Al–N bond cleavage in AlF2(H2O)-NHAl(OH)2(H2O) (a cluster model of AlN) by F⁻ in aqueous solution, 3 further explicit waters, etchant at 1 mol/L, a path on which the metal first binds the new group by B3LYP-D4/C-PCM (remark: this method missed its lab check; the metal has fewer neighbors than in many solids, so may react far more easily than its film; the metal may hold too few waters; ωB97M-V's barriers on metals are below measured ones; forms with a further bridge, which can be much lower, were left out) -> Gibbs free energy rise ΔG (25 °C, between the two barrier-defining points of ωB97M-V) 40.8 kJ/mol
GaSb (F-43m) with Si replacing 3.12% of the Sb atoms (5.5×10²⁰ cm⁻³), periodic array of neutral dopants, at the undoped r2SCAN+rVV10 lattice, no spin-orbit coupling by DFT (r2SCAN) (remark: the same calculation in HSE06 missed its lab check) -> Burstein–Moss shift of the undoped host at the same hole concentration in the rigid-band approximation 0.487 eV, Drude effective mass for an equal density of holes in the rigid bands of the undoped host 0.320 m₀, bare plasma energy for the same number of holes in the rigid bands of the undoped host 1.54 eV
wurtzite beryllia [P6_3mc], B replacing Be, net spin 0 μB at charge +1 and 1 μB at charge 0 by DFT (r2SCAN) (remark: one charge is never the lowest (negative U); such values missed their lab check) -> ΔE_rel at q = +1, initial geometry q = 0 3.81 eV
In-Ga-Zn oxide (amorphous, 10:1:1 metal atomic ratio), In atom (with a share of the trapped electrons; neighbours O at 2.16, 2.19, 2.27 and 2.32 Å; nearest metal In at 2.99 Å; 2.04 Å from the defect) at an O vacancy holding one H (charge -1; as H on metal; the missing O was bonded to 4 In; nearest metals In at 2.0 Å, In at 2.0 Å, In at 2.5 Å, In at 2.5 Å and Zn at 3.4 Å) by LAK ΔSCF on r2SCAN geometries (remark: not checked against measurements; a learned potential made the glass; it may ionize in a larger cell; metals trap two of the electrons, and in HSE06 such forms are almost never as stable as charge +1; without the cell's charged background, about 0.2 eV higher per unit of positive charge) -> ΔEB(In 3d) with respect to the pristine-film In average -0.58 eV
wurtzite AlN [P63mc], C on N's site next to C on N's site, charge +4, Cs symmetry by DFT (r2SCAN) -> C-C bond distance at the defect site 1.257 Å, net spin magnetic moment 0 μB
tungsten silicide [I4/mmm], Hf replacing W, rich limits set by the pure elements or spontaneous vacancies, ignoring other compounds by PBEsol on r2SCAN geometries (remark: not checked against measurements; may not be converged with the cell's size) -> Hf impurity formation energy in the W-rich limit, referenced to bulk Hf 0.34 eV, Hf impurity formation energy in the Si-rich limit, referenced to bulk Hf -1.00 eV
ordered Hf0.5Zr0.5O2 [Pc], Sr replacing Hf complexed with Ta replacing Hf, polar orthorhombic phase, Hf and Zr in alternate (001) planes, charge 0, spin 1/2, about C1 symmetry, nucleus: Zr with 7 O at 2.01 to 2.33 Å, 2.1 Å from the atom with the most spin by DD-PBE0 on HSE06 geometries (remark: this charge is never the stable one; the isotropic part is numerically unsure by about 3 MHz; the isotropic part lacks core polarization) -> isotropic ⁹¹Zr HFCC 13.8 MHz
amorphous Ga-Zn-O with Ga:Zn = 1:1, Zn atom (bonded to 5 O; to 4 O without the defect; 2.38 Å from the defect) at interstitial H (charge -1; as a hydroxyl; nearest metals Zn at 2.4 Å, Zn at 2.5 Å, Ga at 2.6 Å, Ga at 2.8 Å and Zn at 3.0 Å) by DFT (r2SCAN) (remark: such values missed their lab check; a learned potential made the glass; metals trap two of the electrons; includes a lasting rearrangement of the glass) -> zinc-67 quadrupolar coupling C_Q -21.3 MHz, EFG asymmetry parameter η 0.66
the aqueous equilibrium [Ru(CH3N5)2(OH)2(H2O)2]⁺ ⇌ [Ru(CH2N5)(CH3N5)(OH)2(H2O)2] + H⁺, ligand, in any protonation state: 5-aminotetrazolate by r2SCAN-D4/SMD//B3LYP-D4 with 12 explicit outer waters (remark: the same calculation in ωB97M-V/SMD missed its lab check; the method's mean absolute error on like measurements is 2.6 log units) -> acidity constant pK_a at 25 °C 0.9
single In_ad on Si(111) with all top-layer Si atoms singly Cl-terminated by r2SCAN+rVV10 (remark: may depend on the cell and k-mesh) -> d_min(adatom–Cl) at the lowest-energy adsorption site 2.85 Å, had at the global-minimum site (zero at the clean surface's outermost atom) 1.65 Å, absolute value of the Hirshfeld-projected spin moment on the adatom, most stable site 0.00 μB
In-Ga-Zn oxide (amorphous, 2:3:1 metal atomic ratio), Ga atom (bonded to 4 O; 3.95 Å from the defect) at an O vacancy holding one H (charge -1; as H on metal; the missing O was bonded to 1 In, 1 Ga and 1 Zn; nearest metals In at 1.8 Å, Zn at 2.1 Å, Ga at 2.3 Å, In at 3.2 Å and In at 3.3 Å) by DFT (r2SCAN) (remark: such values missed their lab check; a learned potential made the glass; it may ionize in a larger cell; metals trap two of the electrons, and in HSE06 such forms are almost never as stable as charge +1; includes a lasting rearrangement of the glass) -> ⁷¹Ga quadrupolar coupling constant C_Q 19.9 MHz, EFG asymmetry parameter η 0.46
hafnium dioxide [Pca2_1], N replacing O complexed with N replacing O, charge -1, spin 1/2, on the O site with 3 Hf at a mean 2.10 Å and the O site with 4 Hf at a mean 2.18 Å, about C1 symmetry, nucleus: O with 3 Hf at 2.05 to 2.13 Å, 2.81 Å from the atom with the most spin by DD-PBE0 on HSE06 geometries (remark: this charge is never the stable one; the electron may be partly the host's own) -> a_iso(¹⁷O) -9.07 MHz, A_dip(¹⁷O) (A∥ = A_iso + 2A_dip) -4.11 MHz, ¹⁷O CQ 1.90 MHz, net unpaired spin inside the atomic Voronoi polyhedron 0.023 electrons